First-principles data

[HSE] tetragonal GaAg₃Sr(100) in I4mm, d_slab = 7.0 Å: work function = 3.66 eV
[r²SCAN] tetragonal AlAu₈(101) in I4/mmm, d_slab = 3.6 Å: work function = 4.99 eV